{"formula": "Mo2IrRh", "sg": "Pmm2, no. 25", "case": "neutral vacancy on the Rh sublattice, periodic cell with 32 atoms", "xc": "hybrid DFT (HSE06)", "density of states N(E) averaged over approximately E_F ± 0.4 eV [states/eV per atom]": 0.632}
{"formula": "Ba2Cu6P3", "sg": "P-62m", "case": "Sr substituting for Ba, 1 in 6", "xc": "hybrid DFT (HSE06)", "density of states N(E) averaged over approximately E_F ± 0.4 eV [states/eV per atom]": 0.129}
{"formula": "SnNi2S3", "sg": "P-3m1", "xc": "rev-vdW-DF2", "density of states N(E) averaged over approximately E_F ± 0.4 eV [states/eV per atom]": 0.561, "spin polarization ratio near the Fermi energy [%]": 2.11}
{"formula": "Y4CuIn", "sg": "P21/m, no. 11", "case": "substitutional Sr impurity at the Y site (12-fold site), substituted fraction x = 1/16", "xc": "HSEsol", "density of states N(E) averaged over approximately E_F ± 0.4 eV [states/eV per atom]": 0.626}
{"formula": "CrCuAl2", "sg": "P4/mmm, no. 123", "case": "substitutional Ti impurity at the Cr site, substituted fraction x = 1/8", "xc": "DFT-PBEsol", "density of states N(E) averaged over approximately E_F ± 0.4 eV [states/eV per atom]": 0.516, "spin polarization ratio near the Fermi energy [%]": 10.08, "total spin magnetic moment of the cell [Bohr magnetons]": 8.1, "maximum local spin moment [Bohr magnetons]": 1.666}
{"formula": "MgRh4Zn2Ge", "sg": "P4/mmm, no. 123", "case": "neutral vacancy on the Ge sublattice, periodic cell with 32 atoms", "xc": "GAM", "density of states N(E) averaged over approximately E_F ± 0.4 eV [states/eV per atom]": 0.564}
{"formula": "YCo3Ga2", "sg": "P6/mmm, no. 191", "case": "neutral vacancy on the Y sublattice (18-fold site), periodic cell with 36 atoms", "xc": "DFT-PBEsol", "density of states N(E) averaged over approximately E_F ± 0.4 eV [states/eV per atom]": 1.111, "spin polarization ratio near the Fermi energy [%]": -28.84, "maximum local spin moment [Bohr magnetons]": 0.740}
{"formula": "L12 Pt3Sn", "xc": "rev-vdW-DF2", "density of states N(E) averaged over approximately E_F ± 0.4 eV [states/eV per atom]": 0.344}